{"formula": "rhombohedral Ba3GeO5", "sg": "R3m", "xc": "DFT-r2SCAN", "distance to the next valence band [eV]": 0.00}